Formula & Symmetry & Case & Functional & Remark & Result \\
\hline
orthorhombic AuLaSTe & Pbcm, no. 57 & neutral Te$_{i}$ center, 32 atoms per supercell, pure elements as reference & vdW-DF-cx & doubtful: it includes the strain energy of another functional's geometry & defect formation enthalpy ΔH$_{f}$ 1.75 eV \\
MgHg3SeTe3 & R3m & - & PET-OMAD-S (machine-learned potential) & - & volume per atom 32.8 Å^3/atom \\
tetragonal In$_{5}$Ag & I4/mcm, no. 140 & Cd$_{In}$ center (9-fold site), 1 of 20 replaced & hybrid DFT (HSE06) & - & electronic DOS in a window of about ±0.4 eV centered on the Fermi energy 0.315 states/eV per atom \\
Cs2OsCl6 & Fm-3m & (110) surface, 10.8 Å film & AM05 & - & magnetic moment per atom 0.22 Bohr magnetons per atom \\